DFT results

According to OFR2, ordered Ga0.25Al0.75N (No. 115) (-3.6% (001) biaxial strain) has a volume of 10.3 Å³/atom. According to AM05, BaCaZn2Ge2 (P-3m1) has a density of states within about 0.2 eV of the Fermi level of 0.190 states/eV per atom. At the r2SCAN level, Ga3BP4 (No. 160) (remark: without LO-TO splitting) shows a highest zone-center phonon frequency of 724 cm-1. According to PBEsol, Mg2Hg2SSe3 (No. 156) has an elastic constant C44 of 12.57 GPa, a Poisson's ratio (Hill average) of 0.372, a longitudinal speed of sound in a polycrystal of 3.536 km/s, a transverse speed of sound in a polycrystal of 1.597 km/s and an elastic Debye temperature of 179.7 K. At the HSE06 level, KCaSb (P63/mmc) (on the lattice of KSrSb) shows a theoretical smallest direct gap of 0.887 eV. According to PBEsol, GaAl5N3As3 (P3m1) has a volume of 15.9 Å³/atom. According to r2SCAN, SrLaPt2Sb2 (P-3m1) has a lowest optical phonon at the zone centre (negative if imaginary) of 38.90 cm⁻¹. At the evGW0@PBEsol level, Cs2PbSe2O8 (No. 166) shows a theoretical band gap of 6.13 eV. At the r2SCAN level, BeCd2O3 (Imm2) (-1.6% biaxial strain in the (001) plane) (remark: without LO-TO splitting) shows a highest zone-center phonon frequency of 768 cm-1. At the HSE06 level, Pb2CdSn3Se6 (C2/m) shows a theoretical smallest direct gap of 0.754 eV. At the rVV10 level, SnHfSSe3 (No. 156) (remark: doubtful: the gap is so narrow that the bands may be inverted) shows a mean electron effective mass of 0.40 m_e. At the r²SCAN+D4 level, Rb2BiIO6 (Fm-3m) (remark: doubtful: it includes the strain energy of another functional's geometry) shows a formation energy of -1.28 eV/atom. According to LDA, BaCaCuGa (No. 160) (remark: doubtful: it includes the strain energy of another functional's geometry) has a formation energy of -0.23 eV/atom. At the PBEsol level, InBPAs (Pmm2) shows a volume of 18.7 Å³/atom. At the MACE-MPA-0 (machine-learned potential) level, Cu3Au-type Ni3In (+2% axial strain in the [110] direction) shows a lowest optical phonon at the zone centre (negative if imaginary) of 108.8 cm⁻¹. According to r²SCAN+D3(BJ), SbAsTe3 (No. 12) has a formation energy of -0.05 eV/atom.